First-principles data

DFT (PBEsol) gives Mg$_{2}$Sc$_{2}$AlGaO$_{8}$ [Pm, No. 6] (remark: doubtful: it includes the strain energy of another functional's geometry) an E$_{mix}$ (ref. MgScGaO$_{4}$ and MgScAlO$_{4}$, both R3m) of -0.464 meV per atom.